DFT results

compound & system & method & remark & change in adsorption energy from the clean surface (positive if weaker) [eV] \\
\hline
MoCl$_{4}$(ads) on Cl-precovered Mo(110) with an Cl areal density of 8.0 × 10^14 cm⁻² & 1.12 nm² cell & optB88-vdW//rev-vdW-DF2 & the same calculation in rev-vdW-DF2 missed its lab check on clean surfaces; the layer rearranges into a higher form than its reference, and a lower one may exist; an adsorbed state may be short-lived; it may split as it lands & 5.15 \\
H$_{2}$ adsorbed on Ru(0001) with a precoverage of 6.9 CH$_{3}$ nm⁻² & 1.02 nm² cell & RPBE//rev-vdW-DF2 & the same calculation in rev-vdW-DF2 missed its lab check on clean surfaces; it may split as it lands & 0.18 \\